Calculated properties

1. Ba<sub>2</sub>La<sub>3</sub>P<sub>3</sub>H<sub>4</sub> (I4/mmm): an independent-particle absorption spectrum (r2SCAN, shifted to G0W0's gap) polarization-dependent absorption edge shift 0.74 eV, theoretical maximum solar cell efficiency for a film 500 nm thick 5.5 %, absorption coefficient at 1064 nm 8.26 per μm, optical anisotropy Δn (1064 nm) 0.036, n at 1064 nm 3.44, calculated energy of the absorption threshold above the fundamental gap 0.21 eV
2. SrPa<sub>2</sub>Pt<sub>3</sub>P<sub>3</sub> (P-6m2), wavelength: 633, thickness: 10: r2SCAN, for the best-conducting or the mean polarisation first plasmon energy E<sub>p</sub> (best-conducting or mean polarisation) 15.90 eV
3. half-Heusler ScPdSb (F-43m), temperature: 300: r2SCAN r2SCAN BTE 4ph share of heat-carrying phonon scattering at T = 300 K 6 %, MFP below which phonons contribute 50% of κ<sub>lat</sub> at 300 K (r²SCAN, BTE) 61.0 nm, r2SCAN gain in phonon thermal conductivity at 300 K with all elements monoisotopic 3.1 %
4. GeIBr (Pnma): HSE06 calculated band gap 2.71 eV
5. CsBa2SnS4Cl (I4/mcm): r2SCAN high-frequency dielectric constant ε<sub>∞</sub> (r2SCAN) 4.28
6. Ti<sub>2</sub>InC MAX phase: PBEsol calculated band gap 0.00 eV; vs experiment: band gap 0 eV (a metal, no gap)
7. Na<sub>2</sub>ZnGaH<sub>2</sub> (P4mm): r2SCAN theoretical density 2.84 g/cm3, energy of cohesion 1.94 eV atom⁻¹, DOS at the Fermi level 0.211 per eV per atom
8. ZnSb2O6 (P-31m): r2SCAN electron DOS mass 0.26 m_e, effective electron mass m<sub>n</sub>* in the direction of lowest mass 0.25 m_e, maximum directional electron effective mass 0.29 m_e, CB to CB+1 separation ΔE at the CBM k-point 4.07 eV, hole density-of-states effective mass 10.91 m_e, m<sub>h</sub>* along the lightest direction 1.38 m_e